B2 LiHg; PBE+D3(BJ) (remark: without LO-TO splitting); highest Γ-point phonon frequency 285 1/cm
AgAu2Ga [#216]; RPBE (remark: without LO-TO splitting); highest Γ-point phonon frequency 123 1/cm
delafossite silver chromite; DFT-PBEsol (remark: without LO-TO splitting); highest Γ-point phonon frequency 519 1/cm
ferroelectric lithium tantalate [#161]; DFT-PBEsol (remark: without LO-TO splitting); highest Γ-point phonon frequency 907 1/cm
Pb3ZrTi2O9 [#8]; MACE-MPA-0+D3(BJ) (machine-learned potential) (remark: without LO-TO splitting); highest Γ-point phonon frequency 795 1/cm
Ta2NbWSe8 [#10]; PET-MAD-S 1.6 (machine-learned potential) (remark: without LO-TO splitting); highest Γ-point phonon frequency 271 1/cm
hafnium germanate [#113], (001) biaxial strain, ε = +1.2%; DFT-PBEsol (remark: without LO-TO splitting); highest Γ-point phonon frequency 789 1/cm
ordered Cd0.25Zn0.75O [#215]; DFT-PBEsol (remark: without LO-TO splitting); highest Γ-point phonon frequency 511 1/cm